Within r2SCAN, Y2AgS (Cmcm, orthorhombic) is found to have an interband ε2 (3 eV) of 5.4 and an interband ε2 (5 eV) of 4.9.
NiCu3 (Imm2, orthorhombic) was studied in r2SCAN, where its interband ε2 (0.5 eV) equals 33, its interband ε2 (0.75 eV) equals 36, its interband ε2 (1 eV) equals 37, its interband ε2 (1.25 eV) equals 30, its interband ε2 (1.5 eV) equals 25 and its interband ε2 (2 eV) equals 18.
Sc3Pt (Pnma) was studied in r2SCAN, where its interband ε2 (3 eV) equals 9.3 and its interband ε2 (5 eV) equals 7.8.
Within r2SCAN, NiPd3Ga4 (R3) is found to have an interband ε2 (0.5 eV) of 45, an interband ε2 (0.75 eV) of 45, an interband ε2 (1 eV) of 25, an interband ε2 (1.25 eV) of 23, an interband ε2 (1.5 eV) of 24 and an interband ε2 (2 eV) of 31.
V4C2PS (P-6m2, hexagonal) was studied in r2SCAN, where its interband ε2 (0.5 eV) equals 103, its interband ε2 (0.75 eV) equals 67, its interband ε2 (1 eV) equals 47, its interband ε2 (1.25 eV) equals 25, its interband ε2 (1.5 eV) equals 17 and its interband ε2 (2 eV) equals 18.
Sb2Se (P2_1/m, monoclinic) was studied in r2SCAN+rVV10, where its interband ε2 (3 eV) equals 18 and its interband ε2 (5 eV) equals 8.2.
Within r2SCAN, Sc3Ir2PdSn3 (P-62m, hexagonal) is found to have an interband ε2 (0.5 eV) of 43, an interband ε2 (0.75 eV) of 18, an interband ε2 (1 eV) of 12, an interband ε2 (1.25 eV) of 28, an interband ε2 (1.5 eV) of 24 and an interband ε2 (2 eV) of 17.
Within r2SCAN+U, Fe2RhO6 (P4_2/mnm, tetragonal) is found to have an interband ε2 (3 eV) of 6.1 and an interband ε2 (5 eV) of 5.8.
Within r2SCAN+rVV10, AgGe2SbTe4 (Fmm2) is found to have an interband ε2 (3 eV) of 16 and an interband ε2 (5 eV) of 5.0.
Within r2SCAN, SrMgIn6 (P4/mmm, tetragonal) is found to have an interband ε2 (3 eV) of 9.9 and an interband ε2 (5 eV) of 2.8.
Within r2SCAN+rVV10, BaTe3 (Pmma, orthorhombic) is found to have an interband ε2 (3 eV) of 6.2 and an interband ε2 (5 eV) of 7.0.
Y2CoNiC (P4/mmm) was studied in r2SCAN, where its interband ε2 (3 eV) equals 10 and its interband ε2 (5 eV) equals 5.9.
LaTiGe3 (P6_3/mmc, hexagonal) was studied in r2SCAN, where its interband ε2 (3 eV) equals 19 and its interband ε2 (5 eV) equals 11.
Ir3Si2 (P-3m1, trigonal) was studied in r2SCAN, where its interband ε2 (0.5 eV) equals 26, its interband ε2 (0.75 eV) equals 18, its interband ε2 (1 eV) equals 10, its interband ε2 (1.25 eV) equals 7.8, its interband ε2 (1.5 eV) equals 7.4 and its interband ε2 (2 eV) equals 14.
Cu3NiS4 (I-42m, tetragonal) was studied in r2SCAN, where its interband ε2 (3 eV) equals 2.7 and its interband ε2 (5 eV) equals 1.7.
Within r2SCAN, ErCo3B2 (P6/mmm) is found to have an interband ε2 (3 eV) of 12 and an interband ε2 (5 eV) of 7.7.
ScPd3Au3 (R-3, rhombohedral) was studied in r2SCAN, where its interband ε2 (3 eV) equals 15 and its interband ε2 (5 eV) equals 6.5.
Within r2SCAN, Y3Mg3PtSi2 (P-62m, hexagonal) is found to have an interband ε2 (0.5 eV) of 27, an interband ε2 (0.75 eV) of 28, an interband ε2 (1 eV) of 28, an interband ε2 (1.25 eV) of 18, an interband ε2 (1.5 eV) of 19 and an interband ε2 (2 eV) of 19.
Within r2SCAN, CaNi4GeP2 (P4/mmm, tetragonal) is found to have an interband ε2 (0.5 eV) of 38, an interband ε2 (0.75 eV) of 30, an interband ε2 (1 eV) of 40, an interband ε2 (1.25 eV) of 25, an interband ε2 (1.5 eV) of 15 and an interband ε2 (2 eV) of 13.
antiperovskite Er3AlC was studied in r2SCAN, where its interband ε2 (0.5 eV) equals 28, its interband ε2 (0.75 eV) equals 21, its interband ε2 (1 eV) equals 17, its interband ε2 (1.25 eV) equals 15, its interband ε2 (1.5 eV) equals 13 and its interband ε2 (2 eV) equals 14.
Pt7Sn3 (C2/m, monoclinic) was studied in r2SCAN, where its interband ε2 (3 eV) equals 17 and its interband ε2 (5 eV) equals 8.5.
CaCuIn3 (I4mm, tetragonal) was studied in r2SCAN, where its interband ε2 (3 eV) equals 14 and its interband ε2 (5 eV) equals 4.3.
LaNb2N4 (Cmcm, orthorhombic) was studied in r2SCAN, where its interband ε2 (0.5 eV) equals 1.0, its interband ε2 (0.75 eV) equals 1.9, its interband ε2 (1 eV) equals 3.6, its interband ε2 (1.25 eV) equals 6.0, its interband ε2 (1.5 eV) equals 8.8 and its interband ε2 (2 eV) equals 9.7.
Y5BiP4 (R-3m, rhombohedral) was studied in r2SCAN, where its interband ε2 (0.5 eV) equals 15, its interband ε2 (0.75 eV) equals 21, its interband ε2 (1 eV) equals 6.5, its interband ε2 (1.25 eV) equals 4.7, its interband ε2 (1.5 eV) equals 8.0 and its interband ε2 (2 eV) equals 9.5.